| compound | symmetry | system | experiment | theory | remark | result |
|---|---|---|---|---|---|---|
| monoclinic Sn₄SSe₆Te | Pm, #6 | constrained to the Mo₄SSe₆Te lattice | - | LDA | - | density of states within about 0.4 eV of the Fermi level 0.456 states/eV per atom |
| Pd4GeSi | Pmn21 | - | - | AM05 | - | density of states within about 0.4 eV of the Fermi level 0.196 states/eV per atom |
| antiperovskite Mn3ZnC | Pm-3m | spins alternating (111) planes | Mn3ZnC (cubic, Pm-3m): ordered moment 1.6 μB (for Mn, ferromagnetic cubic phase, between 233 K and 380 K) | PBEsol | - | density of states within about 0.4 eV of the Fermi level 0.951 states/eV per atom; largest spin moment on one atom 1.639 μB |
| hexagonal Nb₅TaP₆ | P-6, #174 | - | - | r2SCAN | doubtful | density of states within about 0.4 eV of the Fermi level 0.380 states/eV per atom |